crystal & symmetry & system & functional & remark & result \\
\hline
F/a-Al$_{2}$O$_{3}$ at 7.2 F atoms nm⁻² & - & surface O atom (bonded to 2 Al, and to O of the adsorbate; 2.0 Å below the adsorbate-free surface's top heavy atom) beside adsorbed atomic O, adsorption density 0.90 nm⁻² & r2SCAN on r2SCAN+rVV10 geometries & one small patch, and a learned potential made the glass; the surface is metastable, as it has a lower form; a bond of the surface opens & Bader charge of O (ground state) -0.96 e; Bader charge of O (with the core hole, counting its charge) -0.55 e \\
bare (100)-oriented germanium surface with asymmetric dimers in a primitive (2×2) pattern & - & O atom (in CO; bonded to C) of reacted Mo(CO)6 (split into C5MoO5 (on Ge) and CO (on Ge)), adsorption density 0.78 nm⁻² & r2SCAN on r2SCAN+rVV10 geometries & other products may be lower; less sure, as electrons probably drifted into a level that the hole pulls down & Bader charge of O (with the core hole, counting its charge) -0.69 e; adsorbate's gain of Bader electrons with the core hole (which overstates the charge transfer) 0.73 \\
bare amorphous InGaZnO$_{4}$ substrate & - & O atom (bonded to 2 H, and to Zn of the surface; donating an H bond to O) of intact adsorbed H2O, adsorption density 0.86 nm⁻² & r2SCAN on r2SCAN+rVV10 geometries & one small patch, and a learned potential made the glass; at best metastable, as a reacted form is lower & Bader charge of O (ground state) -1.29 e; Bader charge of O (with the core hole, counting its charge) -0.79 e; adsorbate's gain of Bader electrons with the core hole (which overstates the charge transfer) 0.24 \\
baddeleyite (ZrO$_{2}$) & - & bismuth on the zirconium site, in the q = -1 charge state & r2SCAN meta-GGA & - & Bader charge of O (mean over 2 atoms 2.2 Å from the defect's centre) -1.28 e; Bader charge of O (one atom 2.3 Å from the defect's centre) -1.29 e; Bader charge of O (mean over 3 atoms 2.4 Å from the defect's centre) -1.34 e; Bader charge of O (one atom 2.5 Å from the defect's centre) -1.35 e; Bader charge of Zr (one atom 3.4 Å from the defect's centre) 2.65 e; Bader charge of Zr (mean over 5 atoms 3.5 Å from the defect's centre) 2.66 e \\
pristine monoclinic HfO$_{2}$(-111) & - & O atom (bonded to C, and to Hf of the surface; accepting an H bond from O) of intact adsorbed acetylacetone (enol), adsorption density 0.76 nm⁻² & r2SCAN on r2SCAN+rVV10 geometries & at best metastable, as a reacted form is lower & Bader charge of O (ground state) -1.26 e; Bader charge of O (with the core hole, counting its charge) -0.74 e; adsorbate's gain of Bader electrons with the core hole (which overstates the charge transfer) 0.25 \\
beta-Ga2O3 & C2/m & interstitial O next to interstitial O, charge -2 & r2SCAN meta-GGA & - & Bader charge of O (mean over 2 atoms 0.7 Å from the defect's centre) -0.70 e; Bader charge of Ga (mean over 2 atoms 2.3 Å from the defect's centre) 1.95 e; Bader charge of O (mean over 2 atoms 2.4 Å from the defect's centre) -1.30 e; Bader charge of Ga (mean over 2 atoms 2.4 Å from the defect's centre) 2.00 e; Bader charge of O (mean over 2 atoms 2.7 Å from the defect's centre) -1.30 e; Bader charge of O (mean over 2 atoms 2.9 Å from the defect's centre) -1.30 e \\
hexagonal La2O3 & P-3m1 & Si on La's site, charge +1, atom: O with 1 Si at 1.68 Å and 3 La at 2.41 to 2.42 Å, 1.7 Å from the defect & r2SCAN meta-GGA & - & Bader charge of O (ground state) -1.53 e; change in the Bader charge of O (from the perfect crystal) -0.17 e \\
ordered Hf$_{0.5}$Zr$_{0.5}$O$_{2}$ & Pc, no. 7 & lanthanum on the zirconium site, polar orthorhombic phase, Hf and Zr in alternate (001) planes, charge -1, atom: O with 1 Hf at 2.01 Å, 1 Zr at 2.05 Å and 1 La at 2.22 Å, 2.2 Å from the defect & r2SCAN meta-GGA & - & Bader charge of O (ground state) -1.31 e; change in the Bader charge of O (from the perfect crystal) 0.01 e \\
hydroxylated α-cristobalite SiO$_{2}$(101) (single silanols, 4.9 OH/nm²) & - & O atom (in C6H20HfLaN3O2; bonded to 2 H and La; donating an H bond to O) of the adsorbed product of the step La-O-H* + Hf(NMe2)4 → La-O-Hf(NMe2)3* + HNMe2 (earlier: LaCp3 binds at O-H and loses Cp as CpH, then H2O replaces the grafted group's Cp with OH, releasing CpH (twice)), adsorption density 0.61 nm⁻² & r2SCAN on r2SCAN+rVV10 geometries & the product may have lower forms; less sure, as electrons probably drifted into a level that the hole pulls down & Bader charge of O (with the core hole, counting its charge) -0.81 e; adsorbate's gain of Bader electrons with the core hole (which overstates the charge transfer) 0.14 \\
hydroxylated anatase TiO$_{2}$(001) surface (4.7 terminal OH/nm²) & - & surface O atom (bonded to H and Ti, and to Ti of the adsorbate; donating an H bond to O; 0.2 Å below the adsorbate-free surface's top heavy atom) beside the adsorbed product of the step O-Ti(NMe2)3* + H2O → O-Ti(NMe2)2(OH)* + HNMe2 (earlier: Ti(NMe2)4 binds at O-H and loses NMe2 as HNMe2), adsorption density 0.78 nm⁻² & r2SCAN on r2SCAN+rVV10 geometries & the real surface's full reconstruction is left out; the product may have lower forms & Bader charge of O (ground state) -1.26 e; Bader charge of O (with the core hole, counting its charge) -0.84 e \\
gaseous pentaethoxoniobium (Nb(OEt)5) & - & O atom (bonded to C and Nb; one of 5 alike), isolated molecular species & r2SCAN on r2SCAN+rVV10 geometries & - & Bader charge of O (ground state) -1.15 e; Bader charge of O (with the core hole, counting its charge) -0.70 e; range of the initial-state O 1s shifts over the like atoms (highest less lowest) 0.20 eV \\
bare Co(0001) & - & O atom (bonded to C; one of 3 alike) of intact adsorbed Mo(CO)6, coverage 1.19 per nm² & r2SCAN on r2SCAN+rVV10 geometries & at best metastable, as a reacted form is lower; a charge-transfer final state, so the main line may lie higher & Bader charge of O (with the core hole, counting its charge) -0.72 e; adsorbate's gain of Bader electrons with the core hole (which overstates the charge transfer) 0.88 \\
monoclinic HfO2(010) between TiN(001) electrodes with 3.7 more O per nm² & - & O atom (bonded to 1 Si at 1.67 Å and 2 Hf at 2.11 to 2.28 Å; bonded to the added Si; 2.0 Å into the monoclinic HfO2(010) from the electrode's outer plane) at Si on Ti's site (0.4 Å outside the electrode's outer plane) in a stack & r2SCAN meta-GGA & one small model of the interface & Bader charge of O (ground state) -1.54 e; gain of electrons on the atom with a core hole (in the bands within about 1 eV of the Fermi level) 0.00 \\
wurtzite ZnO & - & silicon on the zinc site adjacent to tin on the zinc site, charge +2, atom: O with 1 Si at 1.62 Å and 2 Zn at 2.05 Å, 1.6 Å from the defect & r2SCAN meta-GGA & - & Bader charge of O (ground state) -1.51 e; change in the Bader charge of O (from the perfect crystal) -0.24 e \\
bare CoSi2(111), ending in a Si-Co-Si trilayer & - & O atom (in C4H10AlO; bonded to C and Al, and to Si of the surface) of reacted AlMe2(OiPr) (split into C4H10AlO (on Co and Si) and CH3 (on Si)), coverage 0.91 per nm² & r2SCAN on r2SCAN+rVV10 geometries & other products may be lower & Bader charge of O (ground state) -1.47 e; Bader charge of O (with the core hole, counting its charge) -0.90 e; adsorbate's gain of Bader electrons with the core hole (which overstates the charge transfer) 0.45 \\
cassiterite (SnO$_{2}$) & - & bismuth on the tin site, in the q = +1 charge state & r2SCAN meta-GGA & - & Bader charge of O (mean over 6 atoms 2.1 Å from the defect's centre) -1.20 e; Bader charge of Sn (mean over 2 atoms 3.2 Å from the defect's centre) 2.58 e; Bader charge of O (mean over 4 atoms 3.6 Å from the defect's centre) -1.28 e; Bader charge of Sn (mean over 3 atoms 3.8 Å from the defect's centre) 2.58 e \\
cubic Y$_{2}$O$_{3}$ & Ia-3, no. 206 & chlorine on the oxygen site, in the q = +1 charge state & r2SCAN meta-GGA & - & Bader charge of O (one atom 3.3 Å from the defect's centre) -1.46 e; Bader charge of O (one atom 3.5 Å from the defect's centre) -1.46 e; Bader charge of O (one atom 3.6 Å from the defect's centre) -1.46 e; Bader charge of O (mean over 2 atoms 3.7 Å from the defect's centre) -1.46 e; Bader charge of O (one atom 4.4 Å from the defect's centre) -1.45 e; Bader charge of O (one atom 4.6 Å from the defect's centre) -1.45 e \\
clean RuAl(110) & - & O atom (in O3Ru; bonded to Ru, and to 2 Al and Ru of the surface) of reacted RuO4 (split into O2Ru (on Al and Ru) and 2 × O (on Al and Ru)), adsorption density 1.00 nm⁻² & r2SCAN on r2SCAN+rVV10 geometries & other products may be lower & Bader charge of O (ground state) -1.40 e; Bader charge of O (with the core hole, counting its charge) -0.93 e; adsorbate's gain of Bader electrons with the core hole (which overstates the charge transfer) 0.63 \\
bixbyite In$_{2}$O$_{3}$ & - & fluorine on the oxygen site adjacent to an indium-site vacancy, net charge -2, on the indium lattice site with 6 In–O bonds of 2.18 Å & r2SCAN meta-GGA & - & Bader charge of O (mean over 2 atoms 2.5 Å from the defect's centre) -1.25 e; Bader charge of In (mean over 2 atoms 2.6 Å from the defect's centre) 1.94 e; Bader charge of O (mean over 2 atoms 2.9 Å from the defect's centre) -1.25 e; Bader charge of In (one atom 2.9 Å from the defect's centre) 1.95 e; Bader charge of O (one atom 3.2 Å from the defect's centre) -1.29 e; Bader charge of O (one atom 3.3 Å from the defect's centre) -1.29 e \\
clean Rh(111) & - & O atom (bonded to Mo, and to Rh of the surface; one of 2 alike) of intact adsorbed MoO2Cl2, adsorption density 1.01 nm⁻² & r2SCAN on r2SCAN+rVV10 geometries & at best metastable, as a reacted form is lower & Bader charge of O (ground state) -0.84 e; Bader charge of O (with the core hole, counting its charge) -0.62 e; adsorbate's gain of Bader electrons with the core hole (which overstates the charge transfer) 0.83; range of the initial-state O 1s shifts over the like atoms (highest less lowest) 0.07 eV \\